Relaxed structures from a DFT study of cleavage through a sheet of Zr on Ru sites in the (0001) plane of Ru (P63/mmc); 3.95 Zr per nm² or 1 per 4 primitive cells of the plane, neutral cell, cut between atomic planes 2.13 Å apart

They can include metastable forms, forms that only their symmetry keeps from distorting, and reference structures, such as a clean host or a free molecule. Many lattices were held, and may come from another functional. Learned potentials proposed many of the starting structures, and made any amorphous part.

A slab (31 Ru and 1 Zr atoms), relaxed in r2SCAN with the first 8 atoms held:
32
Lattice="5.4084 0 0 2.7042 4.6838 0 0 0 27.4" pbc="T T F"
Ru 1.353 0.78 12.641
Ru 4.057 0.78 12.641
Ru 2.705 3.122 12.641
Ru 5.409 3.122 12.641
Ru 2.705 1.561 14.771
Ru 5.409 1.561 14.771
Ru 4.057 3.903 14.771
Ru 6.761 3.903 14.771
Ru 2.698 1.565 6.332
Ru 5.416 1.565 6.332
Ru 4.057 3.903 6.343
Ru 6.761 3.895 6.332
Ru 1.353 0.78 8.373
Ru 4.057 0.78 8.385
Ru 2.705 3.122 8.373
Ru 5.409 3.122 8.373
Ru 2.703 1.562 10.515
Ru 5.411 1.562 10.515
Ru 4.057 3.903 10.521
Ru 6.761 3.901 10.515
Ru 1.353 0.769 16.882
Ru 4.057 0.78 16.909
Ru 2.715 3.128 16.882
Ru 5.399 3.128 16.882
Ru 2.719 1.553 19.008
Ru 5.396 1.553 19.008
Ru 6.761 3.919 19.008
Ru 4.057 3.903 19.057
Ru 1.353 0.775 21.095
Ru 2.71 3.125 21.095
Ru 5.404 3.125 21.095
Zr 4.057 0.78 21.497

A periodic cell of the crystal with a sheet of the guest (Ru31Zr), relaxed in r2SCAN:
{"group": "P-6m2", "cell": {"a": 5.408, "c": 17.171}, "sites": [["Ru", "1d", "1/3", "2/3", 0.5], ["Ru", "2g", 0, 0, 0.1239], ["Ru", "2g", 0, 0, 0.3761], ["Ru", "2h", "1/3", "2/3", 0.2512], ["Ru", "3j", 0.332, 0.166, 0], ["Ru", "3k", 0.3326, 0.1663, 0.5], ["Ru", "6n", 0.0002, 0.5001, 0.3763], ["Ru", "6n", 0.3284, 0.1642, 0.2533], ["Ru", "6n", 0.5035, 0.007, 0.131], ["Zr", "1c", "1/3", "2/3", 0]]}
